[PET-OMat-S (machine-learned potential)] Ca2LaY (P4mm) (remark: without LO-TO splitting): highest-frequency Γ mode without LO–TO splitting = 155 1/cm
[PET-OMAD-S+D3(BJ) (machine-learned potential)] Li4ZnN2 (R-3m) (remark: without LO-TO splitting): highest-frequency Γ mode without LO–TO splitting = 729 1/cm
[GGA-PBEsol] Nb8Ni (I4/mmm) (remark: without LO-TO splitting): highest-frequency Γ mode without LO–TO splitting = 217 1/cm
[GGA-PBEsol] Ta2WMo3N4 (P4mm) (remark: without LO-TO splitting): highest-frequency Γ mode without LO–TO splitting = 604 1/cm